DFT results

r2SCAN meta-GGA predicts that La3Th2N4H (space group Immm) has a magnetic moment of 0.00 Bohr magnetons per atom.

r2SCAN+rVV10 gives BaCu2O4 (space group P4/mnc, no. 128) a magnetic moment of 0.00 Bohr magnetons per atom.

r2SCAN+rVV10 predicts that RaNbO3 (space group Cmcm, no. 63) has a magnetic moment of 0.00 Bohr magnetons per atom.

r2SCAN meta-GGA predicts that TaCu4 (space group I4/m, no. 87) has a magnetic moment of 0.00 Bohr magnetons per atom.

r2SCAN+rVV10 gives Rb7Al6Si6 (space group Fmmm, no. 69) a magnetic moment of 0.00 Bohr magnetons per atom.

HSE06 hybrid DFT predicts that RbTaO3 (space group R3m, no. 160) has a magnetic moment of 0.00 Bohr magnetons per atom.

r2SCAN meta-GGA predicts that K3LiSi4 (space group Pnma) has a magnetic moment of 0.00 Bohr magnetons per atom.

r2SCAN meta-GGA gives LaYAl4 (space group F-43m, no. 216) a magnetic moment of 0.00 Bohr magnetons per atom.

r2SCAN meta-GGA predicts that NiV2O4 (space group Imma) has a magnetic moment of 0.00 Bohr magnetons per atom.

r2SCANh predicts that TiBe8Ge7P16 (space group P-4, no. 81) has a magnetic moment of 0.00 Bohr magnetons per atom.

r2SCAN meta-GGA predicts that TaOsIrZn (space group P42/mmc) has a magnetic moment of 0.00 Bohr magnetons per atom.

r2SCAN+rVV10 gives Nb14Sn3Bi2 (space group P4mm, no. 99) a magnetic moment of 0.00 Bohr magnetons per atom.